First-principles data

TaN (Fm-3m), randomly placed C atoms on N sites, 5.8 per 100 lattice sites, or 12% of the N sites by PBEsol (remark: the perfect host distorts too) => typical C–C NN distance 3.08 Å, typical shortest C–N distance for each C atom 2.99 Å, typical shortest C–Ta distance for each C atom 2.14 Å, typical N–N NN distance 2.90 Å, typical shortest N–Ta distance for each N atom 2.18 Å, typical Ta–Ta NN distance 2.88 Å
W₈₀C₂₀ as a non-crystalline solid, melt-quenched by PBEsol (remark: a learned potential made the glass) => characteristic distance from C to its nearest C neighbour 3.06 Å, typical C→W NN distance 2.07 Å, characteristic distance from W to its nearest W neighbour 2.63 Å